Calculated properties

Al on Si's site with added H near the interface of nitrided SiO2 on the polar faces of 4H-SiC, 0.5 Å into the 4H-SiC from interface 1, the Si face, (0001), of 4H-SiC against nitrided SiO2; TASK (remark: one site in one model; shallow levels aren't counted; its depth differs with its charge); thermodynamically stable charge state with E_F at the 4H-SiC valence band maximum 0.00 e; stable defect charge in the n-type limit (E_F = E_CBM) of 4H-SiC -2 e